compound	symmetry	case	method	remark	result
AgTmS₂	R-3m, no. 166	keeping the KTmS₂ lattice	DFT (r2SCAN)	-	near-Fermi-level density of states (DOS, window half-width ≈ 0.2 eV) 0.637 states/eV per atom; average Fermi velocity 0.711 10⁵ m/s; spin polarization near the Fermi level -92.45 %; maximum atom-resolved spin moment 1.798 μ_B
Ag	-	(110)-plane biaxial strain: -1.5%	WC	-	near-Fermi-level density of states (DOS, window half-width ≈ 0.2 eV) 0.267 states/eV per atom; average Fermi velocity 14.09 10⁵ m/s
TiNbRu₂Co₂	Imm2, no. 44	(010)-plane biaxial strain: +2.25%	DFT (r2SCAN)	-	near-Fermi-level density of states (DOS, window half-width ≈ 0.2 eV) 1.215 states/eV per atom; strain energy Es 16.11 meV per atom; half-trace of the in-plane stress tensor (compression negative) 8.073 GPa
Y₃TiO	Pm-3m, no. 221	-	r2SCAN+SOC	-	near-Fermi-level density of states (DOS, window half-width ≈ 0.2 eV) 0.828 states/eV per atom; maximum atom-resolved spin moment 1.394 μ_B; maximum absolute local orbital moment 0.025 μ_B
Sc₃Sb₂Te	P-3m1, no. 164	keeping the Y₃Sb₂Te lattice	AM05	-	near-Fermi-level density of states (DOS, window half-width ≈ 0.2 eV) 0.472 states/eV per atom
PbZn₄Se₂Te₃	C2/m, no. 12	at 1.5 GPa	DFT (r2SCAN)	-	near-Fermi-level density of states (DOS, window half-width ≈ 0.2 eV) 0.121 states/eV per atom
Hf₂Ta₃N₄	P-3m1, no. 164	-	TPSS	-	near-Fermi-level density of states (DOS, window half-width ≈ 0.2 eV) 0.308 states/eV per atom
RuCo₄Ir₃	Pmmm, no. 47	-	DFT (r2SCAN)	-	near-Fermi-level density of states (DOS, window half-width ≈ 0.2 eV) 1.160 states/eV per atom; spin polarization near the Fermi level -5.79 %; maximum atom-resolved spin moment 1.373 μ_B
KU₂Te₆	Immm, no. 71	-	PBEsol+SOC	-	near-Fermi-level density of states (DOS, window half-width ≈ 0.2 eV) 1.433 states/eV per atom; maximum atom-resolved spin moment 1.558 μ_B; maximum absolute local orbital moment 2.291 μ_B
Ti₃Sn	Pm-3m, no. 221	-	vdW-DF2	doubtful: the average over energy may be far from the value at the Fermi level itself, and can even change the other way	near-Fermi-level density of states (DOS, window half-width ≈ 0.2 eV) 1.665 states/eV per atom
Cu₃Ni₃Cd₂	Pmmm, no. 47	keeping the Pt₃Ni₃Cd₂ lattice	DFT (r2SCAN)	-	near-Fermi-level density of states (DOS, window half-width ≈ 0.2 eV) 0.625 states/eV per atom; G_Hill 36.15 GPa; VRH Young's modulus 93.85 GPa; ν_VRH 0.298; polycrystalline longitudinal sound velocity 3.854 km s⁻¹; vt (polycrystal) 2.067 km s⁻¹
RhPdAs	P4/nmm, no. 129	-0.8% strain applied along the [100] axis	DFT (LDA)	-	near-Fermi-level density of states (DOS, window half-width ≈ 0.2 eV) 0.142 states/eV per atom; strain energy Es 0.432 meV per atom; longitudinal stress in uniaxial tension (+) or compression (−) -1.161 GPa
Fe₂PtAl₃	P4/mmm, no. 123	-2% strain applied along the [100] axis	DFT (r2SCAN)	-	near-Fermi-level density of states (DOS, window half-width ≈ 0.2 eV) 0.517 states/eV per atom; spin polarization near the Fermi level -50.98 %; maximum atom-resolved spin moment 0.330 μ_B; strain energy Es 0.209 meV per atom; longitudinal stress in uniaxial tension (+) or compression (−) -2.342 GPa
Au₅Al₃	Cmmm, no. 65	keeping the Pt₅Al₃ lattice	hybrid DFT (HSE06)	-	near-Fermi-level density of states (DOS, window half-width ≈ 0.2 eV) 0.203 states/eV per atom
Hf₃SiC	Cmcm, no. 63	(001)-plane biaxial strain: -2.4%	BLYP	-	near-Fermi-level density of states (DOS, window half-width ≈ 0.2 eV) 0.555 states/eV per atom
La₂MnRu₃As₄	P-4m2, no. 115	-	DFT (r2SCAN)	-	near-Fermi-level density of states (DOS, window half-width ≈ 0.2 eV) 0.629 states/eV per atom; spin polarization near the Fermi level 1.72 %; maximum atom-resolved spin moment 3.836 μ_B